## tetragonal Ag₃Hf₅ (space group P4/mmm, tetragonal)
r²SCAN results
volume: 20.1 Å³/atom

## trigonal Mg₂SiS₄ (space group P3̄m1, trigonal), uniaxial strain ∥ [112̄0]: +1%
HSE results
computed smallest direct gap: 3.338 eV
energy relative to the unstrained cell: 0.064 meV/atom
uniaxial stress, positive in tension: 0.560 GPa